| Crystal | Space group | Theory | Volume [Å³ per atom] |
|---|---|---|---|
| Y8O10(O2)F2 | P-1 | r2SCAN | 14 |
| TaNbV16N18 | P-6m2 | r2SCAN | 9 |
| GePS2Zr2 | P-4m2, tetragonal | r2SCAN | 17 |
| Ta7Pb2C6 | P-3m1 | r2SCAN | 14 |
| Rb2CaInOF5 | I4mm | r2SCAN | 17 |
| Br6In2Th | C2/c, monoclinic | r2SCAN+rVV10 | 32 |
| L12 NbRu3 | Pm-3m | r2SCAN | 15 |
| Ti4SiN3 | P63/mmc | r2SCAN | 11 |